Q: What does r2SCAN+U+rVV10 give for spinel Co$_2$GeO$_4$?
A: The crystallographic density D$_x$ is 5.89 g/cm³ and the E$_{hull}$ (compound itself excluded from the hull) is -15 meV atom⁻¹.

Q: What does r2SCAN+rVV10 give for RbGaSe$_2$ (I$\bar{4}$2d)?
A: The mean atomic volume is 29.5 Å³ per atom.

Q: What does HSE06 give for As$_2$O$_2$Cl$_6$ (P2$_1$/c)?
A: The calculated smallest direct gap is 4.17 eV.

Q: What does r²SCAN give for La$_2$FeGaO$_6$ (R$\bar{3}$)?
A: The mean atomic volume is 12.0 Å³ per atom.

Q: What does r2SCAN+U give for RbBeTiF$_7$ (P3)?
A: The formation energy is -3.52 eV atom⁻¹.

Task: estimate the HSE06 result for AuCN (P6mm).
Answer: calculated smallest direct gap 2.52 eV

Task: estimate the LDA result for LaNi2Ga2 (I4/mmm).
Answer: crystallographic density D$_x$ 7.93 g/cm³ and electronic DOS g(E$_F$) 0.76 per eV per atom

Q: What does r²SCAN give for BaCd(CO$_3$)$_2$ (R$\bar{3}$c)?
A: The crystallographic density D$_x$ is 4.43 g/cm³, the E$_{hull}$ (compound itself excluded from the hull) is 29 meV atom⁻¹ and the cohesive energy is 5.49 eV atom⁻¹.

Task: estimate the r2SCAN+U result for Cu2V2F15 (P-1).
Answer: formation energy -2.38 eV atom⁻¹

As measured, Cu2O (Pn-3m) has a band gap of 2.17 eV (cuprite).
Q: What does HSE06 give for Cu2O (Pn-3m)?
A: The calculated smallest direct gap is 2.03 eV.

Q: What does r2SCAN+D4 give for CH$_3$SeCl$_3$ (P$\bar{1}$)?
A: The mean atomic volume is 18.0 Å³ per atom.

In the lab, MnBr2 (CdI2 type, P-3m1) shows a density of 4.385 g/cm³ (298 K, pycnometry in toluene). In the lab, MnBr2 (P-3m1) shows a cohesive energy of 3.09 eV per atom (heats of formation).
Q: What does r2SCAN+rVV10 give for MnBr$_2$ (C2/m)?
A: The crystallographic density D$_x$ is 4.58 g/cm³, the E$_{hull}$ (compound itself excluded from the hull) is 22 meV atom⁻¹ and the cohesive energy is 3.34 eV atom⁻¹.

Q: What does r²SCAN give for SrCrHO2 (Pmma)?
A: The formation energy is -2.12 eV atom⁻¹.

Q: What does r²SCAN give for Li$_5$Mn$_3$P$_4$ (I$\bar{4}$2m)?
A: The crystallographic density D$_x$ is 2.77 g/cm³, the E$_{hull}$ (compound itself excluded from the hull) is 19 meV atom⁻¹, the cohesive energy is 3.33 eV atom⁻¹ and the electronic DOS g(E$_F$) is 0.33 per eV per atom.

Task: estimate the r²SCAN result for AgSbP2Se6 (P-31c) (no spin).
Answer: mean atomic volume 26.9 Å³ per atom

Task: estimate the r2SCAN+rVV10 result for NaCaBi (P$\bar{6}$2m).
Answer: formation energy -0.84 eV atom⁻¹

Task: estimate the r²SCAN result for Ti$_3$Tc (Fm$\bar{3}$m) (no spin).
Answer: formation energy -0.18 eV atom⁻¹

Q: What does PBE give for Ni$_4$Al$_4$SnGe (P3m1)?
A: The crystallographic density D$_x$ is 6.09 g/cm³, the E$_{hull}$ (compound itself excluded from the hull) is 56 meV atom⁻¹, the cohesive energy is 4.43 eV atom⁻¹ and the electronic DOS g(E$_F$) is 0.23 per eV per atom.

Q: What does r²SCAN give for LiLaSnP2 (C2/m)?
A: The formation energy is -0.95 eV atom⁻¹.

Q: What does PBE give for Ta$_2$WNi$_2$B (Cmcm)?
A: The mean atomic volume is 13.1 Å³ per atom.

Task: estimate the r2SCAN+U result for Fe$_9$O$_{10}$ (P$\bar{1}$).
Answer: mean atomic volume 10.4 Å³ per atom

Q: What does r²SCAN give for Fe$_2$RhGe (F$\bar{4}$3m)?
A: The maximum atomic magnetic moment μ$_{max}$ is 3.02 Bohr magnetons, the magnetisation μ$_{0M}$ is 1.25 T, the spin polarization ratio at the Fermi energy (absolute value) is 22 % and the magnetic energy difference ΔE = E$_{other}$ − E$_{FM}$ (lowest-energy other order) is 137 meV per magnetic atom.

Task: estimate the r²SCAN result for LT-ZrMo$_2$O$_8$.
Answer: net spin moment 0.00 μ_B/atom

Q: What does r²SCAN give for U$_3$Rh$_2$CuZn$_3$ (P$\bar{6}$2m)?
A: The crystallographic density D$_x$ is 11.68 g/cm³, the cohesive energy is 4.31 eV atom⁻¹ and the electronic DOS g(E$_F$) is 1.026 per eV per atom.